| formula | symmetry | method | remark | formation energy [eV/atom] | expt. |
|---|---|---|---|---|---|
| NbVC | P2_1/m | GAM | - | -0.11 | - |
| LaGd2In3 | P4/mmm | GGA-PBEsol | - | -0.55 | - |
| BaZnS2O8 | R-3 | r²SCAN | - | -2.00 | - |
| K2PdPt2Te4 | Fmmm | r²SCAN | - | -0.69 | - |
| In4Al2AsSb5 | P3m1 | DFT-LDA | doubtful: it includes the strain energy of another functional's geometry | -0.12 | - |
| Co4Al4Si3Ge | I4mm | SevenNet-l3i5 (machine-learned potential) | - | -0.48 | - |
| CaMgBiH | P4/nmm | PET-OMAD-S (machine-learned potential) | - | -0.58 | - |
| Ag2CdGeTe2Se2 | C2 | LAK | doubtful: it includes the strain energy of another functional's geometry | -0.32 | - |
| NaCd2GaSe3S | Cm | GGA-PBEsol | - | -0.71 | - |
| Y10CuAu | I4/mmm | PET-OMat-S (machine-learned potential) | - | -0.16 | - |
| TiW2Al2 | P4/mbm | DFT-LDA | - | -0.04 | - |
| Zr2SiN | R-3m | r²SCAN | - | -1.17 | - |
| In5Al2GaN8 | Cm | PET-OMAD-S (machine-learned potential) | - | -0.40 | - |
| BaEu3Zn2 | P4mm | HSE | - | -0.14 | - |
| calcium peroxide | Pa-3 | TPSS | doubtful: it includes the strain energy of another functional's geometry | -1.97 | CaO2 (C11, I4/mmm): formation enthalpy -652.7 kJ/mol (298.15 K) |
| PbSiO4 | P222_1 | r2SCAN+rVV10 | doubtful: it relaxed to a cell whose proportions differ from the given one's by over 8% | -1.77 | - |